According to LAK, YAl2Ge2 (space group P-3m1) has a N(E) within ~0.2 eV of E_F of 0.299 states/eV per atom.